Calculated properties

Formula & System & Theory & Result \\
\hline
gaseous TaF3(NH2) & name: amidotrifluorotantalum & ωB97M-V//ωB97X-D3(BJ) & Ta(5d) character of the attached electron's orbital at the anion's equilibrium geometry 60 %; Ta(6s) character of the attached electron's orbital at the anion's equilibrium geometry 38 %; √⟨r²⟩ of the excess-electron orbital at the anion's equilibrium structure 1.7 Å \\
gaseous TaF5(NMe3) & name: pentafluoro(trimethylamine)tantalum & ωB97M-V//ωB97X-D3(BJ) & Ta(5d) character of the attached electron's orbital at the anion's equilibrium geometry 73 %; F(2p) character of the attached electron's orbital at the anion's equilibrium geometry 18 %; share of the attached electron's orbital in the relaxed anion not accounted for by the isolated atoms' occupied shells 9 %; √⟨r²⟩ of the excess-electron orbital at the anion's equilibrium structure 1.4 Å \\